{"formula": "amorphous SiO2 with 4.1×10¹⁴ OH/cm²", "case": "tricarbonyl(trimethylenemethane)ruthenium adsorbed on a full inhibitor layer of phenylphosphonic acid (bound by PhPO3H2 + OH* → PC6H6O3* + H2O; 3.4 per nm²), lateral cell area: 1.45 nm²", "xc": "transition-state theory on ωB97M-V//r2SCAN+rVV10", "remark": "not checked against measurements; one patch of a glass that a learned potential made; the slab has a lower form; with estimated vibrations", "Arrhenius activation energy of molecular desorption (250 °C) [eV]": 0.54, "log10 of the rate constant of molecular desorption in s⁻¹ (150 °C)": 11.1, "log10 of the rate constant of molecular desorption in s⁻¹ (250 °C)": 12.3}
{"formula": "W (110), bare", "case": "(cyclopentadienyl)tris(dimethylamido)hafnium adsorbed on a full inhibitor layer of benzenethiol (bound by PhSH → C6H5S* + ½ H2; 2.0 per nm²), less one molecule per cell,, lateral cell area: 1.48 nm²", "xc": "transition-state theory on r2SCAN+rVV10", "remark": "not checked against measurements; with estimated vibrations", "Arrhenius activation energy of molecular desorption (250 °C) [eV]": 2.48, "log10 of the prefactor of molecular desorption in s⁻¹ (250 °C)": 24.0, "log10 of the rate constant of molecular desorption in s⁻¹ (150 °C)": -5.5, "log10 of the rate constant of molecular desorption in s⁻¹ (250 °C)": 0.1, "log10 of the rate constant of molecular desorption in s⁻¹ (350 °C)": 4.0}